Calculated properties

junction between β-(In₀.₁₂₅Ga₀.₈₇₅)₂O₃ and β-Ga₂O₃, strained to β-Ga₂O₃ (010) by a dielectric-dependent hybrid with spin–orbit coupling → conduction band discontinuity ΔEc (positive if higher in β-Ga₂O₃) 0.237 eV, computed band gap Eg of β-(In0.125Ga0.875)2O3 4.846 eV, computed band gap Eg of β-Ga₂O₃ 5.041 eV
CeO₂ (111) (Fm3̄m) on top of Gd₃BiO₃ (201̄) (C2/m) by r2SCAN+rVV10 → work of separation W_sep 1.77 J/m^2, shortest interatomic distance across the interface 2.19 angstrom, interface dipole potential step ΔV -0.27 eV
MnIr (112) (P4/mmm) on top of Ag₃Sn (100) (Pmmn) by r2SCAN+rVV10 → work of separation W_sep 2.78 J/m^2, shortest interatomic distance across the interface 2.63 angstrom, ΔΦ (MnIr relative to Ag₃Sn) -0.19 eV
La₂Si₂O₇ (001) (P2₁/c) on top of GeS (100) (Pnma) by r2SCAN+rVV10 → work of separation W_sep 0.49 J/m^2, shortest interatomic distance across the interface 1.94 angstrom, interface dipole potential step ΔV 0.39 eV